Computed values

- Hg₄PoTe₃ (space group Pm3̄m, cubic): RPA@r2SCAN HgPo–HgTe mixing energy (Fm3̄m endmembers as reference) 16.35 meV atom⁻¹